{"formula": "ordered Ba0.5Ca0.5Au5", "sg": "Pmmm, no. 47", "case": "neutral Ca-on-Au antisite defect (site 4 of 5), simulation box of 24 atoms", "xc": "r2SCAN+SOC", "density of states within about 0.4 eV of the Fermi level [states/eV per atom]": 0.387}
{"formula": "ZrTi3Fe4", "sg": "P4/mmm", "case": "neutral Fe-on-Ti antisite (site 3 of 3), 32-atom cell", "xc": "r2SCAN", "density of states within about 0.4 eV of the Fermi level [states/eV per atom]": 0.703, "spin polarisation near the Fermi level [%]": -19.17, "net spin moment of the cell [μB]": 11.78, "largest spin moment on one atom [μB]": 2.831}